Simulation summary

amorphous oxide of In and Zn in the atomic ratio 1:3, O atom (bonded to 4 Zn; 3.10 Å from the defect) at interstitial H (charge -1; as H on metal; nearest metals Zn at 1.7 Å, Zn at 1.8 Å, Zn at 2.5 Å, Zn at 2.6 Å and Zn at 3.0 Å) / LAK on r2SCAN geometries (remark: such values missed their lab check; a learned potential made the glass; usually not the lowest form at this charge; includes a lasting rearrangement of the glass) / NQCC C_Q for ¹⁷O 3.18 MHz
amorphous 10:1:1 indium-gallium-zinc oxide, O atom (bonded to 3 In at 2.03 to 2.18 Å), pristine structure from quench run 2 / r2SCAN meta-GGA (remark: such values missed their lab check; a learned potential made the glass) / NQCC C_Q for ¹⁷O 5.68 MHz / electric-field-gradient (EFG) asymmetry η 0.38
amorphous 4:2:3 indium-gallium-zinc oxide, O atom (bonded to 2 In and 1 Ga at 1.87 to 2.14 Å), pristine structure from quench run 2 / HSE06 on r2SCAN geometries (remark: such values missed their lab check; a learned potential made the glass; the sign means little, as η is near 1) / NQCC C_Q for ¹⁷O 4.61 MHz
am-InGaZnO4, O atom (bonded to 1 In and 3 Ga; to 1 In and 2 Ga without the defect; 3.92 Å from the defect) at an O vacancy holding two H (charge +2; as one H on metal and a hydroxyl; the missing O was bonded to 2 Ga and 1 Zn; nearest metals Ga at 2.0 Å, Zn at 2.1 Å, Ga at 2.5 Å, Ga at 3.1 Å and In at 3.4 Å) / r2SCAN meta-GGA (remark: such values missed their lab check; a learned potential made the glass) / NQCC C_Q for ¹⁷O -1.26 MHz / electric-field-gradient (EFG) asymmetry η 0.64
amorphous 1:1:4 indium-gallium-zinc oxide, O atom (bonded to 1 In and 3 Zn at 1.96 to 2.22 Å), pristine structure from quench run 2 / LAK on r2SCAN geometries (remark: such values missed their lab check; a learned potential made the glass) / NQCC C_Q for ¹⁷O -2.83 MHz
amorphous oxide of In and Ga in the atomic ratio 2:1, O atom (bonded to 4 In; 2.76 Å from the defect) at an O vacancy holding one H (charge +1; as H on metal; the missing O was bonded to 2 In and 1 Ga; nearest metals In at 1.9 Å, In at 2.1 Å, Ga at 2.6 Å, Ga at 3.1 Å and Ga at 3.3 Å) / HSE06 on r2SCAN geometries (remark: such values missed their lab check; a learned potential made the glass) / NQCC C_Q for ¹⁷O -1.93 MHz
amorphous In-Ga oxide (In:Ga = 1:5), O atom (bonded to 2 In and 1 Ga at 1.91 to 2.09 Å), defect-free, quenched sample 2 / LAK on r2SCAN geometries (remark: such values missed their lab check; a learned potential made the glass) / NQCC C_Q for ¹⁷O 5.03 MHz
amorphous In-Ga-Zn oxide (In:Ga:Zn = 2:1:1), O atom (bonded to 2 In, 1 Ga and 1 Zn at 1.99 to 2.15 Å), defect-free, quenched sample 1 / r2SCAN with semicore states (remark: such values missed their lab check; a learned potential made the glass) / NQCC C_Q for ¹⁷O 0.51 MHz
amorphous In-Ga-Zn oxide (In:Ga:Zn = 3:1:1), O atom (bonded to 4 In at 2.12 to 2.38 Å), defect-free, quenched sample 3 / r2SCAN meta-GGA (remark: such values missed their lab check; a learned potential made the glass) / NQCC C_Q for ¹⁷O 3.00 MHz / electric-field-gradient (EFG) asymmetry η 0.70
amorphous In-Zn oxide (In:Zn = 1:1), O atom (bonded to 3 In and 1 Zn; 3.74 Å from the defect) at an O vacancy (charge 0; the missing O was bonded to 2 In and 3 Zn; nearest metals Zn at 1.7 Å, In at 2.0 Å, Zn at 2.2 Å, Zn at 2.6 Å and In at 2.6 Å) / LAK on r2SCAN geometries (remark: such values missed their lab check; a learned potential made the glass; the sign means little, as η is near 1) / NQCC C_Q for ¹⁷O 2.27 MHz
amorphous oxide of In and Ga in the atomic ratio 1:1, O atom (bonded to 1 In and 2 Ga at 1.86 to 2.14 Å), pristine structure from quench run 1 / HSE06 on r2SCAN geometries (remark: such values missed their lab check; a learned potential made the glass) / NQCC C_Q for ¹⁷O 4.67 MHz
amorphous 4:1:1 indium-gallium-zinc oxide, O atom (bonded to 2 In and 1 Ga; 3.66 Å from the defect) at an O vacancy (charge 0; the missing O was bonded to 3 In and 1 Ga; nearest metals Ga at 1.5 Å, In at 1.8 Å, In at 2.3 Å, In at 2.8 Å and In at 3.8 Å) / r2SCAN meta-GGA (remark: such values missed their lab check; a learned potential made the glass) / NQCC C_Q for ¹⁷O 4.81 MHz / electric-field-gradient (EFG) asymmetry η 0.47
am-Ga2O3, O atom (bonded to 3 Ga; 2.89 Å from the defect) (the lower in coupling of 2 such) at an O vacancy (charge 0; the missing O was bonded to 4 Ga; nearest metals Ga at 1.4 Å, Ga at 2.0 Å, Ga at 2.1 Å, Ga at 2.2 Å and Ga at 3.4 Å) / HSE06 on r2SCAN geometries (remark: such values missed their lab check; a learned potential made the glass) / NQCC C_Q for ¹⁷O 4.39 MHz
amorphous 1:3:2 indium-gallium-zinc oxide, O atom (bonded to 2 Ga and 1 Zn; 2.58 Å from the defect) at an O vacancy holding one H (charge -1; as H on metal; the missing O was bonded to 2 In, 1 Ga and 1 Zn; nearest metals Ga at 1.8 Å, In at 1.9 Å, Zn at 2.6 Å, In at 3.0 Å and Ga at 3.6 Å) / r2SCAN meta-GGA (remark: such values missed their lab check; a learned potential made the glass; it may ionize in a larger cell; metals trap two of the electrons, and in HSE06 such forms are almost never as stable as charge +1) / NQCC C_Q for ¹⁷O 4.56 MHz / electric-field-gradient (EFG) asymmetry η 0.44
amorphous oxide of In and Ga in the atomic ratio 1:2, O atom (bonded to 1 In and 2 Ga; 3.59 Å from the defect) at interstitial H (charge +1; as a hydroxyl; nearest metals Ga at 2.4 Å, Ga at 2.4 Å, Ga at 2.7 Å, Ga at 2.8 Å and Ga at 3.0 Å) / HSE06 on r2SCAN geometries (remark: such values missed their lab check; a learned potential made the glass; includes a lasting rearrangement of the glass) / NQCC C_Q for ¹⁷O 4.76 MHz
amorphous 1:1:2 indium-gallium-zinc oxide, O atom (bonded to 1 Ga and 2 Zn at 1.80 to 1.93 Å), pristine structure from quench run 4 / HSE06 on r2SCAN geometries (remark: such values missed their lab check; a learned potential made the glass) / NQCC C_Q for ¹⁷O 4.78 MHz